Simulation summary

Formula, Space group, System, Theory, Remark, Result
InGaZnO4 (IGZO), -, "O knock-on, layered, Ga/Zn-ordered structure, axes b < a < c, bonded to 3 In and 1 Zn, 182-atom cell at 0 K, kicked along [-0.12 -1 0.98], 48° from pointing at a bonded neighbour, on a line that passes 0.6 Å from the Ga atom 4.5 Å ahead, one trajectory after a recoil of 15.7 eV", HSE06 on r2SCAN geometries, not checked against measurements, stored energy of the relaxed damage 6.07 eV
alpha-alumina, -, "Pt_Al, charge +2, spin 1/2, about C1 symmetry, nucleus: Pt with 6 O at 1.90 to 1.98 Å, part of the defect and with the most spin", DD-PBE0 on HSE06 geometries, "transition-metal guests' couplings missed their lab check; much of the isotropic part may be the PAW potential's error; the orbital term is left out, and may be large", isotropic hyperfine interaction a_iso with platinum-195 -580 MHz
"SiH2Cl2(ads) → SiHCl2(ads) + H(ads) on Si-terminated RhSi(011), MnP structure with axes b < a < c, at an Cl precoverage of 8.8 nm⁻²", -, periodic surface cell of 1.58 square nanometres, harmonic transition-state theory on rev-vdW-DF2, this method missed its lab check on clean surfaces' barriers, "log10 of the forward rate coefficient in s⁻¹ at 200 °C 3.1; log10 of the forward rate coefficient in s⁻¹ at 300 °C 4.5; log10 of the forward rate coefficient in s⁻¹ at 400 °C 5.5; log10 of the reactive sticking coefficient at 300 °C, neglecting site blocking by the layer -9.1"
the aqueous cleavage of the Si-Si bond of SiF3-SiH3 (a cluster model of silicon) by acid hydrolysis with H3O⁺, -, "3 further explicit waters, etchant at 1 mol/L, associative path", ωB97M-V/SMD//B3LYP-D4, "this method missed its lab check; probably too high, as the hydronium must stay beside the bond", "overall free-energy barrier ΔG‡ (25 °C, largest climb from the reactants or any earlier minimum) 169.8 kJ mol⁻¹; log10 of the per-bond transition state theory rate in s⁻¹ at 25 °C in 1 M etchant -16.9; log10 of the bimolecular Eyring rate constant per bond (L mol⁻¹ s⁻¹, 25 °C, dilute limit) -16.9"
polar orthorhombic Hf0.25Zr0.75O2 (space group 29) with cation-site Mg at 6.25% and compensating O vacancies on 3.12% of the O sublattice, -, "unstressed, one Zr23Hf7Mg2O62 special quasi-random structure, single-domain, long axis labelled 1, positive 3 along the polarization relative to the fluorite parent phase", DFT-PBEsol, not checked against measurements, "piezoelectric coefficient d33 -1.0 pm/V; piezoelectric coefficient d31 -0.2 pm/V; piezoelectric coefficient d32 -2.7 pm/V; piezoelectric coefficient d15 0.1 pm/V; piezoelectric coefficient d24 10.9 pm/V; thin-film piezoelectric coefficient d33,f along c, substrate-clamped -2.01 pm/V"
substitutional Hf on the Ta site 3.3 Å below the N-terminated ε-TaN(10-11) surface, -, -, rev-vdW-DF2, -, Hf height above the topmost atoms of the clean surface -3.31 angstrom; Hf off-centering distance 0.01 angstrom; minimum Hf–N interatomic distance 2.09 angstrom; minimum Hf–Ta interatomic distance 2.88 angstrom; Bader charge of the hafnium atom 1.53 e; maximum host-atom displacement Δr_max 0.05 angstrom
wurtzite zinc oxide, -, "Ag_Zn–Si_Zn center, charge +2, spin 1/2, about C1 symmetry, nucleus: O with 3 Zn at 1.95 to 1.98 Å and 1 Ag at 2.06 Å, 2.06 Å from the atom with the most spin", DD-PBE0 on HSE06 geometries, -, ¹⁷O isotropic hyperfine coupling constant -20.0 MHz; ¹⁷O dipolar hyperfine coupling T (A∥ = a_iso + 2T) -25.6 MHz; CQ(¹⁷O) -2.46 MHz; Voronoi spin population of the atom 0.152 electrons
interstitial H in amorphous In2O3 (in cells of 150 atoms), -, "EF at the CBM, referenced to ½H2", DFT-r2SCAN, a learned potential made the glass; not checked against measurements, "SD over samples of the formation energy at the ground-state site, q = +1 0.10 eV; inter-sample SD of ΔEf at the energetically preferred site in the -1 charge state (only the hydride included in the -1 state) 0.22 eV"
interstitial H in amorphous In-Hf-Zn oxide (In:Hf:Zn = 3:1:2), -, "mean over sites, Fermi level at the conduction band minimum, against ½H2", DFT-r2SCAN, "a learned potential made the glass; not checked against measurements; some of its traps are shallow in r2SCAN, and may ionise in a larger cell", "E_form, charge state -1 0.59 eV"
adsorbed Al(CH3)2 on Me-amd-precovered (2.5 nm⁻²) Al/Sc-terminated Al3Sc(111), -, "2.03 nm² cell, Me-amd: N,N'-dimethylacetamidinate", RPBE//rev-vdW-DF2, the same calculation in rev-vdW-DF2 missed its lab check on clean surfaces, formation energy w.r.t. Al(s) + CH4(g) + H2(g) 2.29 eV
bulk CdTe (F-43m) in which 3.12% of the tellurium sites are occupied by bromine (impurity density 4.5×10²⁰ cm⁻³), -, "periodic dopant array, charge state q = 0, cell fixed to the undoped r2SCAN+rVV10 lattice, no SOC", TASK on r2SCAN geometries, not checked against measurements, "change in VBM energy due to doping, with the host atom cores as reference -0.062 eV; remaining spectral weight at the top of the valence band 96 %; Br contribution to the valence band maximum 0.4 %; ΔE_CBM (doped minus undoped, host cores aligned) -0.123 eV; spectral weight PKm(k) of the conduction band edge state 97 %; percentage contribution of bromine to the conduction band minimum (CBM) 1.1 %"
AlOs, No. 221, "Zn_Os, element-rich limits at μi = μi(pure element) or where a vacancy formation energy reaches zero, other compounds neglected", optB86b-vdW on r2SCAN geometries, not checked against measurements, "solution energy of Zn under Os-rich conditions, relative to bulk Zn 0.37 eV; solution energy of Zn under Al-rich conditions, relative to bulk Zn -0.36 eV"